Computed values

amorphous SiO2 surface with an OH density of 4.1 nm⁻², reaction O-H* + SiMe3Cl → O-SiMe3* + HCl (SiMe3Cl = chlorotrimethylsilane), 1.45 nm² periodic slab model by r2SCAN+rVV10 (remark: this method missed its lab check on barriers; one patch of a glass that a learned potential made; the slab has a lower form) -> activation barrier (from the adsorbed state) 1.37 eV, transition-state energy (relative to the separated reactants) 0.54 eV
otherwise H-terminated Si(001)-(2×1) with rebonded SB steps, reaction C2H4(g) → C2H4* (addition to dangling bonds; one C atom bonds to each site) at two neighbouring rebonded atoms at a step's foot (bare Si and bare Si), 4.73 nm² simulation cell by r2SCAN+rVV10 (remark: this method missed its lab check on barriers; no saddle was found) -> activation barrier (from the start of the path) 0.00 eV